First-principles data

## RhNiP in F-43m, on the lattice of CuNiP
rSCAN results
magnetic moment per atom: 0.00 μB/atom

## scheelite-type barium tungsten oxide, -1% biaxial strain in the (001) plane
evGW0@r²SCAN results
calculated band gap E_g: 7.46 eV

## Ga4Sb3As in R3m
DFT (r2SCAN) results
electronic density of states near the Fermi level (within about 0.2 eV): 0.026 states/eV per atom

## AuCoS2 in R-3m
DFT (PBEsol) results
formation enthalpy: -0.43 eV/atom

## Rh6As3P in Fmm2
PET-MAD-S 1.6 (machine-learned potential) results
Debye temperature from elastic constants: 266.7 K

## GaAl3BAs5 in R3m
DFT (PBEsol) results
remark: without LO-TO splitting
top zone-centre optical mode: 628 cm⁻¹

## Al3NP2 in Imm2
MACE-MPA-0 (machine-learned potential) results
Debye temperature from elastic constants: 594.8 K

## TaRu3 in P63/mmc
hybrid DFT (HSE06) results
remark: without LO-TO splitting
top zone-centre optical mode: 240 cm⁻¹

## NiZnGe in Imma
PBEsol+DMFT results
largest paramagnetic-state d-shell local moment at long times: 0.048 Bohr magnetons
largest instantaneous d-electron local moment: 0.935 Bohr magnetons
mass enhancement m*/m: 1.114

## Mo4IrPt3 in Amm2
PET-OMat-S (machine-learned potential) results
minimum optical phonon frequency ω_min at the Γ point (imaginary modes negative): 92.81 cm⁻¹

## CuAgB2S4 in I-4
r²SCANh results
calculated minimum direct band gap: 2.919 eV

## CoTaO3 in R-3
r²SCAN+rVV10 results
cell volume per atom: 10.9 A^3/atom